First-principles data

When ZnO(101̄0) with a ZrCr₂ overlayer is calculated with r2SCAN, the areal energy density of the interface is -1.65 J m⁻². We ran r2SCAN+rVV10 with HSE06 band edges on an AgInS₂(101)/NaO(101̄0) stack and found that its Ev(AgInS₂) - Ev(NaO) is 0.73 eV and its Ec(AgInS₂) - Ec(NaO) is -1.80 eV. We ran r2SCAN+rVV10 with HSE06 band edges on a SrCl₂(111)/InGaSb₂(100) [zincblende (110)] stack and found that its Ev(SrCl₂) - Ev(InGaSb₂) is -3.68 eV and its Ec(SrCl₂) - Ec(InGaSb₂) is 2.86 eV. When a PbZrO₃(001) (distorted by relaxation)/Al(100) stack is calculated with r2SCAN+rVV10 (remark: carriers leaked into the film; it rests on a soft mode; an idealized interface; this method failed its lab check), the ion-relaxed inverse interfacial capacitance Ci⁻¹ is 0.1 m²/F and the extra SiO₂-equivalent thickness with electronic and lattice screening is 0.0 Å.